Computed values

When chromium impurity at the (11-21)[1-100] symmetric tilt boundary in hexagonal close-packed ruthenium (Ru substitutional site, 0.7 Å off the boundary plane, 1 solute/0.84 nm²) is calculated with r²SCAN (remark: this method missed its lab check), the ΔE_seg (bulk Ru substitutional reference, negative = exothermic segregation) is -0.24 eV.